When Ag_Zr in B1 zirconium(III) nitride is calculated with RPBE (remark: not checked against measurements), the one third of the trace of the isotropic elastic dipole tensor, Tr(P)/3 (positive if the defect expands the lattice) is 4.6 eV. We ran ωB97X-D3(BJ) on gaseous Y(SH)⁻ (doublet, anion of: (sulfanyl)yttrium) and found that its Hirshfeld charge q(Y) is -0.56 e, its Hirshfeld charge on the SH ligand is -0.44 e, its net Hirshfeld spin population at the Y site is 0.96 and its Hirshfeld spin population on the sulfanyl ligand is 0.04. We ran scalar-relativistic r2SCAN on the fluorine–silicon neutral-atom pair in isolation (lowest-lying electronic state obtained) and found that its energy of the highest occupied orbital at an internuclear distance of 0.8 Å is -3.19 eV, its energy of the highest occupied orbital at an internuclear distance of 0.9 Å is -3.02 eV, its energy of the highest occupied orbital at an internuclear distance of 1 Å is -3.04 eV, its energy of the highest occupied orbital at an internuclear distance of 1.1 Å is -3.15 eV, its energy of the highest occupied orbital at an internuclear distance of 1.2 Å is -3.32 eV and its energy of the highest occupied orbital at an internuclear distance of 1.3 Å is -3.53 eV. We ran rev-vdW-DF2//r2SCAN+rVV10 on the reaction Zr* + 4 F* + CH3OH(g) → Zr vacancy + ZrF3(OCH3)(g) + HF(g) at a top Zr atom (originally bonded to 6 F) on β-ZrF4 (-111) surface (1.80 nm² slab cell) (remark: r2SCAN+rVV10 missed its lab check on which materials etch) and found that its overall reaction energy per removed atom is 2.37 eV. We ran HSE06-D3(BJ) on r2SCAN+rVV10 geometries on monolayer HfS2 on monolayer ZrS2 (parallel, AbC BcA stacking) (registry given bottom first, anions in caps, strained to a shared lattice constant a) (remark: not checked against measurements; sensitive to the layer spacing, which this method didn't relax) and found that its E − E(AbC AbC) is 32.19 meV per unit cell. We ran r2SCAN+rVV10 on one H2O molecule in bond-switching model of amorphous SiO2 at normal density (most favorable site in one cell, center to nearest glass atom 2.67 Å before insertion, shortest contact after insertion 1.87 Å for H–O) (remark: not checked against measurements; the glass is a bond-switching model) and found that its energy of solution from the gas phase (negative if energetically favourable) is -0.61 eV and its ZPE correction to E_sol is 0.10 eV. When the reaction SiH3SiH2* → SiH3* + SiH2* on W(110) is calculated with optB88-vdW//rev-vdW-DF2 (remark: the same calculation in rev-vdW-DF2 missed its lab check; an adsorbate has partly split; the path may rise further; the barrier may be far too high, as the path may not begin at the reactant's lowest pose; only an estimate, as no saddle converged; further bonds break past the saddle), the E_TS − E_IS, with the adsorbed reactant as initial state is 2.01 eV. We ran optB88-vdW//rev-vdW-DF2 on CH3CH2CH3 adsorbed on the Al-terminated Al3Ti(110) surface (remark: the same calculation in rev-vdW-DF2 missed its lab check on binding energies) and found that its harmonic-oscillator adsorption free energy at 10 Pa, 200 °C is 0.72 eV, its harmonic-oscillator adsorption free energy at 10 Pa, 300 °C is 0.92 eV and its harmonic-oscillator adsorption free energy at 10 Pa, 400 °C is 1.13 eV. We ran r2SCAN+rVV10 on Ce-substituted Pca2₁ ZrO2, 6.25% of cation sites ((111)-oriented film at -2% biaxial strain, single Zr30Ce2O64 special quasirandom structure, lowest unconstrained polarization-switching path found for 32 formula units) and found that its volume per cation site at the transition state is 34.00 Å^3 and its computed energy band gap (at the transition state) is 2.5 eV. When atomic Cl on the mixed Al/Ni-terminated NiAl(110) surface is calculated with rev-vdW-DF2 (remark: this method missed its lab check), the adsorption energy, with more negative values meaning stronger binding is -3.32 eV and the ΔE_form (ref. HCl(g) and H2(g)) is -1.05 eV. We ran harmonic transition-state theory on RPBE//rev-vdW-DF2 on the reaction SiHCl* → SiH* + Cl* on Si-terminated Mo5Si3(110) and found that its log10(k_f/s⁻¹) at 200 °C is 2.4, its log10(k_f/s⁻¹) at 300 °C is 4.2, its log10(k_f/s⁻¹) at 400 °C is 5.4 and its log10 of the backward rate constant in site⁻¹ s⁻¹ at 300 °C and unit coverages is 3.0. We ran PBEsol on Si on Ta's site in rock-salt TaC (Fm-3m) (remark: not checked against measurements) and found that its change in defect formation energy at -1.5% volumetric strain under hydrostatic deformation is -112 meV, its change in defect formation energy at +1.5% volumetric strain under hydrostatic deformation is 100 meV, its formation energy shift under -2% in-plane biaxial strain on (001) is -314 meV, its formation energy shift under +2% in-plane biaxial strain on (001) is 181 meV, its ΔE_f at -1% strain under uniaxial stress along [100] is -59 meV and its ΔE_f at +1% strain under uniaxial stress along [100] is 43 meV. We ran scalar-relativistic r2SCAN on the sulfur–lead neutral-atom pair in isolation (spin-polarized (unrestricted), lowest state found) and found that its number of unpaired electrons (n_α − n_β) at r = 2.2 Å is 0.00. We ran ωB97M-V/SMD//B3LYP-D4 with no outer waters on the uncharged aqueous species [Zn(C2H2O2S)(H2O)4] (octahedral, singlet, ligand bound by 1 carboxyl O and 1 thiol S; ligand, in any protonation state: thioglycolate) and found that its Zn-O(carboxyl) bond order (Wiberg) is 0.12, its Wiberg bond order from Zn to the ligand's thiol S is 0.30, its Zn–O_w Wiberg bond index (min) is 0.07 and its Zn–H₂O Wiberg bond order (highest value) is 0.09. When Ti at the Σ13 (431) symmetric tilt grain boundary about [-111] in fcc Cu (0.98 nm² per solute atom) is calculated with RPBE (remark: only its sign in r2SCAN was checked against measurements), the ΔW_sep per solute atom (Rice-Wang), solute at the most stable site of either fracture surface, negative for embrittlement is 0.16 eV. We ran RPBE//rev-vdW-DF2 on cyclo[C(C(C)(CH2))CHCHC(CO)CHCH] adsorbed on Ru(10-11) (remark: the same calculation in rev-vdW-DF2 missed its lab check) and found that its formation energy w.r.t. CH4(g) + H2O(g) + H2(g) is 12.11 eV. We ran rev-vdW-DF2//r2SCAN+rVV10 on the reaction O(surface) + 2 HF(g) → 2 F(surface) + H2O(g) on rutile TiO2 with 3.5 substitutions per nm² (2 F for one O) on its originally clean (110) facet (1.15 nm² slab cell) (remark: not checked against measurements; sensitive to the slab's thickness) and found that its mean reaction energy between zero coverage and this coverage is -1.52 eV and its average ΔE of reaction over the coverage range from 2.6 per nm² to the present coverage is -1.24 eV. When a H_i-V_C pair in diamond (carbon) (charge -1, spin 1, about C3v symmetry, nucleus: C with 4 C at 1.53 to 1.54 Å, 2.43 Å from the atom with the most spin, mean of 3 alike) is calculated with r2SCAN on HSE06 geometries, the spin density integrated over the atom's Voronoi cell is 0.029 electrons. When a bilayer of GaSe-type Ga2SSe (Se-Ga-Ga-S from the bottom) on H-MoTe2 with its upper layer shifted 1/6 of the cell's long diagonal from AbA AccA stacking (sites lettered from the bottom, anions in capitals, strained to a common lattice, AbA BaaB is at 1/3) is calculated with r2SCAN+rVV10 (remark: not checked against measurements), the energy relative to AbA BaaB stacking is 45.14 meV per unit cell, the vertical distance between the nearest atomic planes of adjacent layers is 3.807 Å and the electrostatic potential jump from the vacuum below to the vacuum above is -186.6 mV. We ran transition-state theory on optB88-vdW//r2SCAN+rVV10 on the reaction O-H* + HfCpCl3 → O-Hf(C5H5)Cl2* + HCl (HfCpCl3 = trichloro(cyclopentadienyl)hafnium) on a-Al2O3 (7.2 OH/nm²) (lateral cell area 1.11 nm², under 10 Pa of gas) (remark: r2SCAN+rVV10 missed its lab check on sticking probabilities; a higher saddle may lie on the way; a lower path may exist; includes a surface proton's move; one patch of a glass that a learned potential made; other bonds change too; the slab has a lower form; with estimated vibrations) and found that its log10(r_net / s⁻¹) per site at 150 °C, competing reactions neglected is 4.0, its log10(r_net / s⁻¹) per site at 250 °C, competing reactions neglected is 4.1, its log10(r_net / s⁻¹) per site at 350 °C, competing reactions neglected is 4.1 and its log10(r_net / s⁻¹) per site at 450 °C, competing reactions neglected is 4.0. We ran binary-encounter-Bethe (BEB) theory on Hartree-Fock orbitals with an ωB97M-V threshold on gaseous MoCl2Br (name: bromodichloromolybdenum) (remark: not checked against measurements; Hartree-Fock's electronic state may differ from DFT's) and found that its total electron ionization cross section at 10 eV is 0.0605 Å², its total electron ionization cross section at 12 eV is 0.255 Å², its total electron ionization cross section at 15 eV is 1.79 Å², its total electron ionization cross section at 20 eV is 5.40 Å², its total electron ionization cross section at 30 eV is 9.83 Å² and its total electron ionization cross section at 50 eV is 13.2 Å². When Cu on Ag's site in Ag (Fm-3m) is calculated with PBEsol (remark: this method missed its lab check), the one third of the trace of the isotropic elastic dipole tensor, Tr(P)/3 (positive if the defect expands the lattice) is -3.5 eV. When a Zn atom (neighbours O at 1.94, 1.98 and 2.01 Å; H at 1.62 Å; nearest metal Zn at 2.88 Å; 1.62 Å from the defect) at an O vacancy holding one H (charge -1; as H on metal; the missing O was bonded to 1 In and 3 Zn; nearest metals Zn at 1.6 Å, Zn at 1.8 Å, In at 2.0 Å, Zn at 2.1 Å and Zn at 3.5 Å) in amorphous 1:1:4 indium-gallium-zinc oxide is calculated with r2SCAN ΔSCF (remark: not checked against measurements; a learned potential made the glass; it may ionize in a larger cell; metals trap two of the electrons, and in HSE06 such forms are almost never as stable as charge +1; without the cell's charged background, about 0.2 eV higher per unit of positive charge), the Zn 2p core-level binding energy shift relative to the Zn average in the defect-free film is 0.00 eV. When the reaction Mg(py)* + pyridine(g) → Mg(py)2* (py = pyridine) at a top Mg atom (originally bonded to 5 Cl) on MgCl2(10-14) (1.56 nm² slab cell) is calculated with HSE06-D3(BJ)//r2SCAN+rVV10 (remark: not checked against measurements; a state may be metastable), the reaction energy of the ligand's uptake is -0.26 eV. We ran optB88-vdW//rev-vdW-DF2 on CN adsorbed on Si/Ti-terminated Ti5Si3(0001) (slab cell with a surface area of 1.44 nm²) (remark: not checked against measurements; its magnetic state may differ from rev-vdW-DF2's; the program warned about an electronic state) and found that its E_f/adsorbate (mean) at 2.8 per nm², gas references CH4, NH3 and H2 is 0.73 eV, its E_f/adsorbate (mean) at 3.5 per nm², gas references CH4, NH3 and H2 is 1.02 eV and its E_f/adsorbate (mean) at 4.2 per nm², gas references CH4, NH3 and H2 is 1.21 eV. We ran scalar-relativistic r2SCAN on an isolated pair of neutral Ga and Xe atoms (lowest electronic state found, the interaction energy over the bare nuclei's repulsion) (remark: not checked against measurements) and found that its screening function at r = 0.7 Å is 0.0233, its screening function at r = 0.8 Å is 0.0162, its screening function at r = 0.9 Å is 0.0112, its screening function at r = 1 Å is 0.00785, its screening function at r = 1.1 Å is 0.00564 and its screening function at r = 1.2 Å is 0.00415. When the reaction O-H* + O-GaEt2* → (O)2GaEt* + C2H6 (later ligand exchange; following O-H* + GaEt3 → O-GaEt2* + C2H6; the grafted Ga is bonded to one O and one OH of the surface) on hydroxylated β-Ga2O3(010) with 5.8 terminal and 5.8 bridging OH/nm² (in-plane supercell area 1.37 nm²) is calculated with transition-state theory on rev-vdW-DF2//r2SCAN+rVV10 (remark: r2SCAN+rVV10 missed its lab check on barriers), the common logarithm of the reaction rate constant over the barrier (s⁻¹) at T = 100 °C is 5.7, the common logarithm of the reaction rate constant over the barrier (s⁻¹) at T = 200 °C is 7.3, the common logarithm of the reaction rate constant over the barrier (s⁻¹) at T = 300 °C is 8.4 and the common logarithm of the reaction rate constant over the barrier (s⁻¹) at T = 400 °C is 9.1. When Mn_Ga in InGaZnO4 (indium gallium zinc oxide) (P2/m) (Ga and Zn ordered in rows, charge +1, spin 3/2, about Cs symmetry, nucleus: In with 6 O at 2.13 to 2.26 Å, 3.62 Å from the atom with the most spin, mean of 2 alike) is calculated with DD-PBE0 on HSE06 geometries (remark: the isotropic part lacks core polarization), the ¹¹⁵In isotropic hyperfine constant is 9.03 MHz and the ¹¹⁵In anisotropic HF coupling A_aniso (A∥ = A_iso + 2A_aniso) is 0.93 MHz. When the gas-phase dissociation GeF4(thf)⁺ (in loosely held pieces) → GeF3(thf) + F⁺ (thf: tetrahydrofuran) is calculated with ωB97M-V//ωB97X-D3(BJ) (remark: not checked against measurements), the ΔE_diss(0 K) is 13.02 eV. When an O vacancy near the o-Hf0.5Zr0.5O2(100)/a-SiO2 interface (0.3 Å into the orthorhombic Hf0.5Zr0.5O2 from interface 1, total charge +2, reaction: H in the O vacancy + H on a nearby anion → the vacancy + H2) is calculated with HISS (remark: one path at one site in one model; an end point may not be fully relaxed; more than one step, with one saddle converged; not checked against measurements), the forward energy barrier is 0.25 eV. We ran DLPNO-CCSD(T)/CBS//B3LYP-D4 plus ωB97M-V/SMD solvation with no outer waters and a literature proton hydration energy on the solution-phase equilibrium [WOF4(OH)]⁻ ⇄ [WO2F4]²⁻ + H⁺ (solvent: water) (remark: the same calculation in ωB97M-V/SMD missed its lab check; the method's mean absolute error on like measurements is 4.4 log units) and found that its acidity constant pK_a at 25 °C is 1.5. We ran RPBE on Al occupying Ru sites at an asymmetric grain boundary in CsCl-type RuAl (Σ = 27, misorientation 35.4°, boundary planes (1 -4 1) and (-11 -4 5)) (most favorable arrangement found at an antisite density of 1.77 nm⁻²) (remark: not checked against measurements) and found that its ⟨E_seg⟩ per antisite atom (bulk RuAl substitutional reference, negative if bound) is -1.16 eV.